Calculated properties

Crystal & System & Functional & Remark & Segregation energy from the ninth atomic layer to the top atomic layer (a covered site) (negative if favourable) [eV] \\
\hline
GaP(001)-2×2:H & neutral Te atom on P's site, one H atom per surface dimer, 1.18 nm² supercell & RPBE//r²SCAN+rVV10 & r2SCAN+rVV10 missed its lab check; includes a rearrangement of the surface & -0.87 \\
InP(001)-2×2:H & neutral Se atom on P's site, one H atom per surface dimer, 1.39 nm² supercell & RPBE//r²SCAN+rVV10 & r2SCAN+rVV10 missed its lab check; includes a rearrangement of the surface & 0.23 \\